Computed values

the reaction HCHO* → HCO* + H* on Si-terminated TaSi2(10-12); RPBE//rev-vdW-DF2 (remark: the surface itself rearranges); E_a from the adsorbed reactant 1.11 eV; E_TS relative to the gas-phase reactant -0.03 eV
elementary step CH2CCH2* → CH2C* + CH2* on Si-terminated IrSi(011) (b < a < c setting); rev-vdW-DF2 (remark: this method missed its lab check); E_a from the adsorbed reactant 1.00 eV; E_TS relative to the gas-phase reactant -0.90 eV
the reaction Si3H8* → SiH3SiH2* + SiH3* on Si-terminated tetragonal MoSi2(112); r²SCAN+rVV10//rev-vdW-DF2 (remark: the same calculation in rev-vdW-DF2 missed its lab check); E_a from the adsorbed reactant 0.50 eV; E_TS relative to the gas-phase reactant -0.03 eV
CO(ad) → C(ad) + O(ad) on Mo(110) (CO precoverage: 12.5 nm⁻²), 1.12 nm² cell; RPBE//rev-vdW-DF2 (remark: the barrier may be too high, as the path starts above the reactants' lowest state); E_a from the adsorbed reactant 1.91 eV; reverse E_a relative to isolated adsorbed products 2.15 eV; E_TS relative to the gas-phase reactant 1.95 eV; transition-state energy relative to that on the clean surface, both referenced to the gas phase 2.37 eV
the reaction CH3C(CH)CH2* → CH3C(CH)CH* + H* on Al/Ir-terminated IrAl(110); rev-vdW-DF2 (remark: this method missed its lab check); E_a from the adsorbed reactant 0.43 eV
reaction TiCpNCl2* → TiNCl2* + (Cp)* on N/Ti-terminated TiN(100); r²SCAN+rVV10//rev-vdW-DF2 (remark: the same calculation in rev-vdW-DF2 missed its lab check); E_a from the adsorbed reactant 1.91 eV
cyclo[CCCHCHCHCH]_ads → cyclo[CCCCHCHCH]_ads + H_ads at the rhodium (211) surface; rev-vdW-DF2 (remark: this method missed its lab check); E_a from the adsorbed reactant 0.93 eV
the reaction Ir(cyclo[CCHCHCHCH])(CH2CHCHCH2)* → Ir(CH2CHCHCH2)* + cyclo[CCHCHCHCH]* on Ir(111); r²SCAN+rVV10//rev-vdW-DF2 (remark: the same calculation in rev-vdW-DF2 missed its lab check; the saddle has no imaginary mode on a rigid slab); E_a from the adsorbed reactant 1.32 eV